Calculated properties

cubic ErPt$_{3}$(111) surface (Pm$\bar{3}$m) / RPBE / O adsorption energy (RPBE): 0.53 eV / *CO adsorption energy ΔE from RPBE: -1.62 eV / O adsorption energy minus CO adsorption energy (RPBE): 2.15 eV
NaTi3ReRu2AlBi (I-4m2) / r²SCAN / bulk modulus B: 81 GPa
AgAuSc2O4 (P2/m), temperature: 300, carriers: holes, doping: 19 / r²SCAN / hole deformation potential: 2.6 eV / AMSET input high-frequency relative permittivity: 5.9
cubic Li$_{3}$N$_{2}$Y (Ia$\bar{3}$) / r²SCAN / bulk modulus B: 86 GPa
monoclinic HfO$_{5}$Y$_{2}$ (C2/c) / r²SCAN / mass density: 6.66 g/cm³ / energy of cohesion: 7.40 eV per atom
Zn16Sn15TeO48 (P1) / r²SCANh / net magnetization: 0.00 μB per atom
cubic MgTe (magnesium telluride) (Pm$\bar{3}$n) / r²SCAN / net magnetization: 0.00 μB per atom
monoclinic BiCuO$_{2}$ (P2$_{1}$/m) / HSE06 / calculated VBM–CBM gap: 2.11 eV
rhombohedral N$_{3}$TaTh (R$\bar{3}$c) / r²SCAN / formation energy per atom: -1.68 eV per atom
triclinic O$_{40}$PdTi$_{16}$V$_{7}$ (P$\bar{1}$) / HSE06 (remark: the magnetic order is undecided) / net magnetization: 0.11 μB per atom
triclinic Fe$_{2}$O$_{11}$Si$_{4}$ (P$\bar{1}$), element: Li / the filling of voids (a learned potential's choice of filling) / incorporated Li content x (atoms/f.u.): 1
Li13InNb14O28 (P-3) / r²SCAN / formation energy per atom: -2.49 eV per atom
tetragonal GaNaSe$_{2}$(211) surface (I$\bar{4}$2d) / r²SCAN+rVV10 / surface energy: 0.52 J/m2
orthorhombic Mg$_{2}$O$_{3}$V (Immm) / r²SCAN / net magnetization: 0.00 μB per atom
tetragonal C$_{5}$Si$_{3}$ (I$\bar{4}$2m) / r²SCAN / modulus of rigidity: 236 GPa / Young's modulus (Y): 543 GPa
V4O9 (C2/m) / r²SCAN+U+rVV10 / mass density: 3.74 g/cm³ / formation energy with respect to competing phases: 46 meV atom⁻¹ / density of states at the Fermi level: 0.20 per eV per atom [experimental value: V4O9 (orthorhombic, Pnma): density = 3.77 g/cm³ (X-ray density)]